Calculated properties

Pca21-phase Hf0.5Zr0.5O2 doped with 6.25% La and 6.25% Ga (cation-site basis) and containing 3.12% compensating O vacancies (O-site basis), zero external stress, random alloy modelled by one Hf14Zr14La2Ga2O62 SQS | HSE06 (remark: not checked against measurements) | calculated bandgap (counting any defect levels) 5.0 eV
monoclinic P21/c Hf0.5Zr0.5O2 with 6.25% cation-site La doping and 1.56% of O sites vacant for charge compensation, in-plane lattice fixed to the polar phase's (111) plane at +3% biaxial strain, most stable orientation of this phase, one Hf15Zr15La2O63 special quasirandom structure | LDA (remark: not checked against measurements) | calculated bandgap (counting any defect levels) 3.5 eV
the 180° domain wall on (100) in polar orthorhombic (Pca21) ZrO2, with the tetragonal pattern reversed and the polar layers in register, at -1% biaxial strain across the polar axis | r2SCAN+rVV10 (remark: not checked against measurements) | calculated bandgap (of a single domain, on the supercell's k-mesh) 4.4 eV | calculated bandgap (with the walls, on the supercell's k-mesh) 4.2 eV | VBM energy measured from the VBM of a single domain 0.11 eV | conduction band offset relative to a single domain -0.09 eV
nonpolar Pbcn phase of Hf0.5Zr0.5O2 with 6.25% cation-site Sc and 3.12% anion-site F substitution, zero external stress, random alloy modelled by one Hf15Zr15Sc2O62F2 SQS | r²SCAN (remark: not checked against measurements) | calculated bandgap (counting any defect levels) 5.0 eV